{"formula": "H6InKRu", "sg": "P312", "xc": "r²SCAN shifted to the HSE06 gap", "photon energy hν at the 1 per micron onset of direct absorption [eV]": 3.34, "calculated absorption threshold measured from the band-gap energy [eV]": 0.02, "photon energy hν at the 10 per micron onset of direct absorption [eV]": 4.13, "absorption coefficient at 589 nm from direct transitions [per μm]": 0.00, "theoretical maximum power conversion efficiency of a 0.5 μm thick solar cell from direct absorption [%]": 2.0}
{"formula": "C12H10Br4", "sg": "P-1", "xc": "r²SCAN+rVV10 shifted to the HSE06 gap", "photon energy hν at the 1 per micron onset of direct absorption [eV]": 4.57, "calculated absorption threshold measured from the band-gap energy [eV]": 0.10, "photon energy hν at the 10 per micron onset of direct absorption [eV]": 4.82, "absorption coefficient at 589 nm from direct transitions [per μm]": 0.00, "theoretical maximum power conversion efficiency of a 0.5 μm thick solar cell from direct absorption [%]": 0.0}
{"formula": "NaP2S6Sm", "sg": "P2_1/c", "xc": "r²SCAN shifted to the HSE06 gap", "remark": "4f levels left out", "photon energy hν at the 1 per micron onset of direct absorption [eV]": 3.91, "calculated absorption threshold measured from the band-gap energy [eV]": 0.12, "photon energy hν at the 10 per micron onset of direct absorption [eV]": 4.09, "absorption coefficient at 589 nm from direct transitions [per μm]": 0.00, "theoretical maximum power conversion efficiency of a 0.5 μm thick solar cell from direct absorption [%]": 0.1}
{"formula": "CaK2O4Zn2", "sg": "C2/m", "xc": "r²SCAN shifted to the HSE06 gap", "photon energy hν at the 1 per micron onset of direct absorption [eV]": 3.57, "calculated absorption threshold measured from the band-gap energy [eV]": 0.06, "photon energy hν at the 10 per micron onset of direct absorption [eV]": 4.54, "absorption coefficient at 589 nm from direct transitions [per μm]": 0.00, "theoretical maximum power conversion efficiency of a 0.5 μm thick solar cell from direct absorption [%]": 1.0}
{"formula": "BaS3SrZn", "sg": "Pnma", "xc": "r²SCAN+rVV10 shifted to the HSE06 gap", "photon energy hν at the 1 per micron onset of direct absorption [eV]": 3.71, "calculated absorption threshold measured from the band-gap energy [eV]": 0.56, "photon energy hν at the 10 per micron onset of direct absorption [eV]": 4.18, "absorption coefficient at 589 nm from direct transitions [per μm]": 0.00, "theoretical maximum power conversion efficiency of a 0.5 μm thick solar cell from direct absorption [%]": 0.7}
{"formula": "Cl8Cs3K4Rb", "sg": "R-3m", "xc": "r²SCAN+rVV10 shifted to the HSE06 gap", "photon energy hν at the 1 per micron onset of direct absorption [eV]": 6.36, "calculated absorption threshold measured from the band-gap energy [eV]": 0.04, "photon energy hν at the 10 per micron onset of direct absorption [eV]": 7.02, "absorption coefficient at 589 nm from direct transitions [per μm]": 0.00, "theoretical maximum power conversion efficiency of a 0.5 μm thick solar cell from direct absorption [%]": 0.0}
{"formula": "C13H9ClN2O2S", "sg": "P-1", "xc": "r²SCAN+rVV10 shifted to the HSE06 gap", "photon energy hν at the 1 per micron onset of direct absorption [eV]": 3.42, "calculated absorption threshold measured from the band-gap energy [eV]": 0.16, "photon energy hν at the 10 per micron onset of direct absorption [eV]": 3.42, "absorption coefficient at 589 nm from direct transitions [per μm]": 0.00, "theoretical maximum power conversion efficiency of a 0.5 μm thick solar cell from direct absorption [%]": 1.5}
{"formula": "Co(H2SeO3)2Cl2·2H2O", "sg": "P21/c", "xc": "r²SCAN+U+rVV10 shifted to the HSE06 gap", "photon energy hν at the 1 per micron onset of direct absorption [eV]": 5.26, "calculated absorption threshold measured from the band-gap energy [eV]": 0.59, "photon energy hν at the 10 per micron onset of direct absorption [eV]": 5.34, "absorption coefficient at 589 nm from direct transitions [per μm]": 0.00, "theoretical maximum power conversion efficiency of a 0.5 μm thick solar cell from direct absorption [%]": 0.0}